Computed values

Ca5ZnIn4, (110) film, ~8 Å thick, outermost In replaced by Cd | DFT (PBEsol) (remark: doubtful) | DOS near E_F (about ±0.2 eV): 0.721 states/eV per atom
UNi4Pt (R3m, rhombohedral) | r2SCAN meta-GGA | E_f: -0.28 eV/atom
V4Ru4Ni5 (I4/m, tetragonal), (100) slab, thickness t = 9.2 Å | HSE06 hybrid DFT (remark: doubtful: it includes the strain energy of another functional's geometry) | surface energy γ: 2.98 J/m2
Ba4In2O (I41/amd, tetragonal), (001) slab, thickness t = 7.6 Å | r2SCAN meta-GGA | surface energy γ: 0.46 J/m2